{"compound": "NbRh", "space_group": "P2/m", "method": "r2SCAN", "interband contribution to ε2 at 3 eV": 21, "interband contribution to ε2 at 5 eV": 13}
{"compound": "Bi", "space_group": "Pmmn", "method": "r2SCAN+rVV10", "interband contribution to ε2 at 3 eV": 5.3, "interband contribution to ε2 at 5 eV": 2.3}
{"compound": "YCoRuSi2", "space_group": "I-4m2", "method": "r2SCAN", "interband contribution to ε2 at 0.5 eV": 22, "interband contribution to ε2 at 0.75 eV": 31, "interband contribution to ε2 at 1 eV": 17, "interband contribution to ε2 at 1.25 eV": 17, "interband contribution to ε2 at 1.5 eV": 18, "interband contribution to ε2 at 2 eV": 17}
{"compound": "Ca4SbTe3", "space_group": "Pm-3m", "method": "r2SCAN+rVV10", "interband contribution to ε2 at 0.5 eV": 21, "interband contribution to ε2 at 0.75 eV": 6.4, "interband contribution to ε2 at 1 eV": 1.6, "interband contribution to ε2 at 1.25 eV": 0.58, "interband contribution to ε2 at 1.5 eV": 1.5, "interband contribution to ε2 at 2 eV": 0.72}
{"compound": "YScRh2", "space_group": "P4/mmm", "method": "r2SCAN", "interband contribution to ε2 at 0.5 eV": 82, "interband contribution to ε2 at 0.75 eV": 44, "interband contribution to ε2 at 1 eV": 34, "interband contribution to ε2 at 1.25 eV": 20, "interband contribution to ε2 at 1.5 eV": 15, "interband contribution to ε2 at 2 eV": 9.1}
{"compound": "V2FePd", "space_group": "P4/mmm", "method": "r2SCAN", "interband contribution to ε2 at 3 eV": 24, "interband contribution to ε2 at 5 eV": 10}
{"compound": "Ca3LaZn4", "space_group": "P4/mmm", "method": "r2SCAN", "interband contribution to ε2 at 3 eV": 5.7, "interband contribution to ε2 at 5 eV": 3.9}
{"compound": "MgPd15In4", "space_group": "P4/mmm", "method": "r2SCAN", "interband contribution to ε2 at 3 eV": 9.7, "interband contribution to ε2 at 5 eV": 5.0}
{"compound": "Pd6Cu2Ga", "space_group": "Fmmm", "method": "r2SCAN", "interband contribution to ε2 at 0.5 eV": 48, "interband contribution to ε2 at 0.75 eV": 35, "interband contribution to ε2 at 1 eV": 31, "interband contribution to ε2 at 1.25 eV": 28, "interband contribution to ε2 at 1.5 eV": 24, "interband contribution to ε2 at 2 eV": 16}
{"compound": "La5Ga2", "space_group": "Ibam", "method": "r2SCAN", "interband contribution to ε2 at 3 eV": 11, "interband contribution to ε2 at 5 eV": 5.2}
{"compound": "CsBaHg4", "space_group": "P6/mmm", "method": "r2SCAN", "interband contribution to ε2 at 0.5 eV": 40, "interband contribution to ε2 at 0.75 eV": 15, "interband contribution to ε2 at 1 eV": 13, "interband contribution to ε2 at 1.25 eV": 11, "interband contribution to ε2 at 1.5 eV": 8.6, "interband contribution to ε2 at 2 eV": 13}
{"compound": "Mg8Ag2In", "space_group": "Imm2", "method": "r2SCAN", "interband contribution to ε2 at 0.5 eV": 128, "interband contribution to ε2 at 0.75 eV": 55, "interband contribution to ε2 at 1 eV": 44, "interband contribution to ε2 at 1.25 eV": 55, "interband contribution to ε2 at 1.5 eV": 45, "interband contribution to ε2 at 2 eV": 19}
{"compound": "Pd6Ge2S", "space_group": "P-62m", "method": "r2SCAN", "interband contribution to ε2 at 0.5 eV": 92, "interband contribution to ε2 at 0.75 eV": 38, "interband contribution to ε2 at 1 eV": 31, "interband contribution to ε2 at 1.25 eV": 27, "interband contribution to ε2 at 1.5 eV": 24, "interband contribution to ε2 at 2 eV": 22}
{"compound": "LaPt4In4", "space_group": "P63/mmc", "method": "r2SCAN", "interband contribution to ε2 at 0.5 eV": 68, "interband contribution to ε2 at 0.75 eV": 43, "interband contribution to ε2 at 1 eV": 34, "interband contribution to ε2 at 1.25 eV": 25, "interband contribution to ε2 at 1.5 eV": 23, "interband contribution to ε2 at 2 eV": 12}
{"compound": "Dy2BiO2", "space_group": "I4/mmm", "method": "r2SCAN", "interband contribution to ε2 at 3 eV": 1.4, "interband contribution to ε2 at 5 eV": 9.0}
{"compound": "Rh4SnSb3", "space_group": "Pm", "method": "r2SCAN", "interband contribution to ε2 at 0.5 eV": 18, "interband contribution to ε2 at 0.75 eV": 15, "interband contribution to ε2 at 1 eV": 18, "interband contribution to ε2 at 1.25 eV": 20, "interband contribution to ε2 at 1.5 eV": 22, "interband contribution to ε2 at 2 eV": 22}
{"compound": "Nb5Rh4Cu", "space_group": "P4/mmm", "method": "r2SCAN", "interband contribution to ε2 at 3 eV": 20, "interband contribution to ε2 at 5 eV": 14}
{"compound": "Na4Pt3", "space_group": "P6/mmm", "method": "r2SCAN", "interband contribution to ε2 at 0.5 eV": 21, "interband contribution to ε2 at 0.75 eV": 20, "interband contribution to ε2 at 1 eV": 23, "interband contribution to ε2 at 1.25 eV": 21, "interband contribution to ε2 at 1.5 eV": 13, "interband contribution to ε2 at 2 eV": 6.7}
{"compound": "ZrMn2Ni9", "space_group": "P4/mmm", "method": "r2SCAN", "interband contribution to ε2 at 3 eV": 21, "interband contribution to ε2 at 5 eV": 7.4}
{"compound": "YPd2Zn", "space_group": "P63/mmc", "method": "r2SCAN", "interband contribution to ε2 at 3 eV": 10, "interband contribution to ε2 at 5 eV": 5.8}
{"compound": "TiMo6", "space_group": "R-3m", "method": "r2SCAN", "interband contribution to ε2 at 0.5 eV": 92, "interband contribution to ε2 at 0.75 eV": 53, "interband contribution to ε2 at 1 eV": 46, "interband contribution to ε2 at 1.25 eV": 47, "interband contribution to ε2 at 1.5 eV": 42, "interband contribution to ε2 at 2 eV": 30}
{"compound": "CuMgIn2Te4", "space_group": "I-42m", "method": "r2SCAN+rVV10", "interband contribution to ε2 at 0.5 eV": 0.66, "interband contribution to ε2 at 0.75 eV": 0.20, "interband contribution to ε2 at 1 eV": 1.0, "interband contribution to ε2 at 1.25 eV": 2.1, "interband contribution to ε2 at 1.5 eV": 0.54, "interband contribution to ε2 at 2 eV": 4.3}
{"compound": "TiNbMn", "space_group": "I4mm", "method": "r2SCAN", "interband contribution to ε2 at 3 eV": 26, "interband contribution to ε2 at 5 eV": 13}
{"compound": "Co3PdSb8", "space_group": "P2/m", "method": "r2SCAN", "interband contribution to ε2 at 0.5 eV": 12, "interband contribution to ε2 at 0.75 eV": 10, "interband contribution to ε2 at 1 eV": 18, "interband contribution to ε2 at 1.25 eV": 27, "interband contribution to ε2 at 1.5 eV": 25, "interband contribution to ε2 at 2 eV": 25}
{"compound": "V2AlC MAX phase", "space_group": "P63/mmc", "method": "r2SCAN", "interband contribution to ε2 at 3 eV": 16, "interband contribution to ε2 at 5 eV": 13}
{"compound": "SrAgZn", "space_group": "P-6m2", "method": "r2SCAN", "interband contribution to ε2 at 3 eV": 3.3, "interband contribution to ε2 at 5 eV": 3.0}
{"compound": "Pa2N2Po", "space_group": "I4/mmm", "method": "r2SCAN", "interband contribution to ε2 at 3 eV": 9.5, "interband contribution to ε2 at 5 eV": 9.4}
{"compound": "Nd2MgNi2", "space_group": "P4/mbm", "method": "r2SCAN", "interband contribution to ε2 at 0.5 eV": 83, "interband contribution to ε2 at 0.75 eV": 59, "interband contribution to ε2 at 1 eV": 43, "interband contribution to ε2 at 1.25 eV": 34, "interband contribution to ε2 at 1.5 eV": 29, "interband contribution to ε2 at 2 eV": 21}
{"compound": "Ru2In2Ga", "space_group": "P4/mbm", "method": "r2SCAN", "interband contribution to ε2 at 3 eV": 9.3, "interband contribution to ε2 at 5 eV": 13}
{"compound": "TmRu3B2", "space_group": "P6/mmm", "method": "r2SCAN", "interband contribution to ε2 at 0.5 eV": 56, "interband contribution to ε2 at 0.75 eV": 42, "interband contribution to ε2 at 1 eV": 51, "interband contribution to ε2 at 1.25 eV": 47, "interband contribution to ε2 at 1.5 eV": 21, "interband contribution to ε2 at 2 eV": 15}
{"compound": "Zr3NiSi2", "space_group": "Pnma", "method": "r2SCAN", "interband contribution to ε2 at 3 eV": 13, "interband contribution to ε2 at 5 eV": 9.7}
{"compound": "Ni2Zn", "space_group": "P-3m1", "method": "r2SCAN", "interband contribution to ε2 at 3 eV": 8.5, "interband contribution to ε2 at 5 eV": 7.5}